Calculated properties

At the rev-vdW-DF2 level, an ordered monolayer of the silanetriol C10H7F17O3Si (O-H* + R-Si(OH)3 → O-Si(OH)2R* + H2O, R = 1H,1H,2H,2H-perfluorodecyl) on α-quartz SiO2(10-10) with 7.6 vicinal silanols per nm² (3.82 molecules per nm², 1 per cell) (remark: this kind of calculation missed its lab check; the silanes aren't cross-linked) shows a monolayer height, measured from the uncoated surface's highest atom to the molecules' highest atom with H omitted of 15.0 Å.
According to rev-vdW-DF2, an ordered monolayer of the phosphonic acid C6H7O3P (R-PO(OH)2 → RPO3H* + H*, R = phenyl, H* on a surface anion) on adsorbate-free α-Al2O3(1-102) (grafting density 2.74 molecules/nm², 2 per simulation cell) (remark: this kind of calculation missed its lab check; protons moved, so the layer isn't quite the equation's product) has a monolayer height, measured from the uncoated surface's highest atom to the molecules' highest atom with H omitted of 5.0 Å.